First-principles data

crystal	symmetry	case	functional	Pt-Al bond length (most elongated bond) at an average linear strain of 0% [Å]	Pt-Al bond length (most elongated bond) at an average linear strain of 0.8% [Å]	Pt-Al bond length (most elongated bond) at an average linear strain of 2% [Å]	Pt-Al bond length (most elongated bond) at an average linear strain of 4% [Å]	Pt-Al bond length (most elongated bond) at an average linear strain of 6% [Å]	Pt-Al bond length (most elongated bond) at an average linear strain of 8% [Å]
PtAl₂	Fm3̄m, No. 225	fluorite structure, under hydrostatic tensile loading	DFT (r2SCAN)	2.554	2.575	2.605	2.657	2.708	2.759